Calculated properties

compound	system	functional	length of the new O-C bond in the product [Å]
α-cristobalite SiO2(101) with 4.9 single silanols per nm²	etch step (*O)SiF3 + CH3F(g) → *OCH3 + SiF4(g) (CH3F breaking the last Si-O back bond; once the site has reacted with 2 HF), 1.63 nm² cell	r2SCAN+rVV10	1.44